Simulation summary

amorphous InGaZnO4 (cooled at 3 K/ps), Zn atom (bonded to 5 O; 3.29 Å from the defect) at an O vacancy with one H 2.4 Å away (charge -1; as H on metal; the missing O was bonded to 2 Ga and 1 Zn; the metals nearest to the vacant site are Zn at 1.4 Å, Ga at 1.4 Å, Ga at 2.0 Å, Zn at 3.4 Å and Zn at 3.7 Å) / HSE06 on r2SCAN geometries (remark: such values missed their lab check; a learned potential made the glass; it may ionize in a larger cell; metals trap two of the electrons, and in HSE06 such forms are almost never as stable as charge +1) / quadrupole coupling C_Q of ⁶⁷Zn -34.5 MHz
SiF2 on the Mo/Si-terminated (110) surface of tetragonal MoSi2 / r2SCAN+rVV10//rev-vdW-DF2 (remark: the same calculation in rev-vdW-DF2 missed its lab check on binding energies) / harmonic free energy of adsorption at 10 Pa (200 °C) -1.19 eV / harmonic free energy of adsorption at 10 Pa (300 °C) -0.95 eV / harmonic free energy of adsorption at 10 Pa (400 °C) -0.71 eV